{"formula": "tetragonal Co3Rh3WTi", "sg": "P-4m2", "case": "neutral antisite Rh on the Ti sublattice, 32-atom cell", "xc": "DFT-r2SCAN", "mean outward NN displacement Δr around the defect [Å]": -0.008, "maximum change in position of a host atom [Å]": 0.016}
{"formula": "orthorhombic In2BaS2Se2", "sg": "Cccm", "case": "neutral missing Se atom, 28-atom cell", "xc": "DFT-r2SCAN", "mean outward NN displacement Δr around the defect [Å]": -0.238, "maximum change in position of a host atom [Å]": 0.244}
{"formula": "Sc2H2ClBr3", "sg": "P3m1", "case": "neutral Sc vacancy (site 1 of 2), 32-atom cell", "xc": "HSE06+D3", "remark": "doubtful: the result may have an error that comes from the set-up or the analysis", "mean outward NN displacement Δr around the defect [Å]": -0.540}
{"formula": "Heusler InCu2Ti", "case": "neutral antisite Cu on the Ti sublattice, 32-atom cell", "xc": "DFT-r2SCAN", "mean outward NN displacement Δr around the defect [Å]": -0.046, "maximum change in position of a host atom [Å]": 0.046}